DFT results

We ran r2SCAN+rVV10 on the etch step *Ga + *AsH + HF(g) + HF(g) → *Ga-F + *AsH-H + HF(g) (HF splitting its H-F bond over Ga and AsH, with a second HF as the proton's relay) on GaAs(100)-(2×2), ending in As dimers with one H each (1.28 nm² cell) and found that its new gallium–fluorine bond length in the product is 2.04 Å and its new arsenic–hydrogen bond length in the product is 1.52 Å.